| Formula | Space group | System | Functional | Remark | Result |
|---|---|---|---|---|---|
| VS$_3$ | P2$_1$/m | - | r2SCAN+rVV10 | - | rms atomic displacement of vanadium per Cartesian direction at 298 K 0.078 Å; rms atomic displacement of sulfur per Cartesian direction at 298 K 0.096 Å |
| SrMn(BO$_3$)$_2$ | R$\bar{3}$ | - | r2SCAN+U and HSE06 | - | static ε$_r$ 10.1 |
| CaLaAlO$_4$ | I4mm | - | r²SCAN | - | electronic part of the relative permittivity (ε$_{el}$) 3.98; ionic permittivity 17.4; real part of the refractive index 2.00; n$_{max}$ − n$_{min}$ 0.022; reflectance R (hν < E$_g$) 0.110; electronic dipole polarizability 10.1 Å³ per formula unit |
| InAlS3 | Cmc21 | holes | HSE06+SOC | - | absolute Seebeck coefficient S(T = 600 K) at doping level N = 1e+18 cm⁻³ 698 μV K⁻¹; absolute Seebeck coefficient S(T = 600 K) at doping level N = 1e+19 cm⁻³ 500 μV K⁻¹; absolute Seebeck coefficient S(T = 600 K) at doping level N = 1e+20 cm⁻³ 306 μV K⁻¹; absolute Seebeck coefficient S(T = 600 K) at doping level N = 1e+21 cm⁻³ 132 μV K⁻¹ |
| AuSiAs | C2 | T = 300 K | r²SCAN | - | lattice component of thermal conductivity (κ$_l$) 25 W/m-K; κ$_L$ (isotopically pure) 25 W/m-K; phonon thermal conductivity κ$_{ph}$ in grains of size 100 nm 9.1 W/m-K; phonon thermal diffusivity D$_{ph}$ 14 mm²/s; volumetric heat capacity at constant volume 1.80 MJ/(m³ K); heat-capacity-weighted anharmonic linewidth (% of frequency) 0.35 |
| BaNd$_2$In$_2$O$_7$ | P4$_2$/mnm | - | r²SCAN | - | rms atomic displacement of barium per Cartesian direction at 298 K 0.094 Å; rms atomic displacement of neodymium per Cartesian direction at 298 K 0.069 Å; rms atomic displacement of indium per Cartesian direction at 298 K 0.063 Å; rms atomic displacement of oxygen per Cartesian direction at 298 K 0.093 Å |
| MgPtZn$_2$ | I4/mmm | - | r²SCAN | - | ρ$_a$(300 K) 6.6 uOhm cm; c-axis resistivity at room temperature 12 uOhm cm |
| RbP4N7 | Pnma | - | r²SCAN | without LO-TO splitting | highest-frequency Γ mode without LO–TO splitting 1350 cm^-1 |
| Tl4CdV5O15Cl | P4 | - | r²SCAN | - | static ε$_r$ 19.5 |
| elpasolite Rb$_2$NaAlF$_6$ | - | electron transport | r2SCAN+SOC | - | absolute Seebeck coefficient S(T = 900 K) at doping level N = 1e+18 cm⁻³ -546 μV K⁻¹; absolute Seebeck coefficient S(T = 900 K) at doping level N = 1e+19 cm⁻³ -349 μV K⁻¹; absolute Seebeck coefficient S(T = 900 K) at doping level N = 1e+20 cm⁻³ -165 μV K⁻¹ |
| silicon(IV) sulfide | P2$_1$/c | hole-type charge carriers | HSE06+SOC | - | absolute Seebeck coefficient S(T = 600 K) at doping level N = 1e+18 cm⁻³ 773 μV K⁻¹; absolute Seebeck coefficient S(T = 600 K) at doping level N = 1e+19 cm⁻³ 575 μV K⁻¹; absolute Seebeck coefficient S(T = 600 K) at doping level N = 1e+20 cm⁻³ 377 μV K⁻¹; absolute Seebeck coefficient S(T = 600 K) at doping level N = 1e+21 cm⁻³ 183 μV K⁻¹ |
| Al$_2$Si$_2$O$_5$(OH)$_4$ | P1 | hole-type charge carriers | HSE06+SOC | The holes are so heavy that they may hop rather than move in bands, which the calculation assumes | absolute Seebeck coefficient S(T = 300 K) at doping level N = 1e+18 cm⁻³ 774 μV K⁻¹; absolute Seebeck coefficient S(T = 300 K) at doping level N = 1e+19 cm⁻³ 575 μV K⁻¹; absolute Seebeck coefficient S(T = 300 K) at doping level N = 1e+20 cm⁻³ 377 μV K⁻¹; absolute Seebeck coefficient S(T = 300 K) at doping level N = 1e+21 cm⁻³ 176 μV K⁻¹ |